Simulation summary

Compound, Symmetry, Case, Method, Remark, "Equilibrium activation energy of diffusion by Zr vacancies, from its most stable site (Zr-rich) [eV]", "Equilibrium activation energy of diffusion by Zr vacancies, from its most stable site (C-rich) [eV]"
ZrC, Fm-3m, "dissolved Pt, rich limits set by the pure elements or spontaneous vacancies, ignoring other compounds", optB86b-vdW on r²SCAN geometries, the same calculation in r2SCAN missed its lab check; this route is in doubt, 12.62, 9.42